Simulation summary

compound	symmetry	system	theory	remark	result
trigonal Sn₂ZrS₄Se₂	P3m1	-	r²SCAN+rVV10	-	volume 23.9 Å³/atom
monoclinic In₂ZrF₆	C2/m	-2% uniaxial strain parallel to [100]	PBEsol	-	energy relative to the unstrained cell 0.667 meV/atom; uniaxial stress, positive in tension -0.588 GPa
rhombohedral NaRuF₆	R3̄	(0001) in-plane biaxial strain of -0.5%	HSE06	doubtful: it relaxed to a cell whose proportions differ from the given one's by over 8%	lowest optical phonon at the zone centre (negative if imaginary) 29.36 cm⁻¹
cubic ScTiW₄	F4̄3m	-	r2SCAN	without LO-TO splitting	top optical phonon 267 cm-1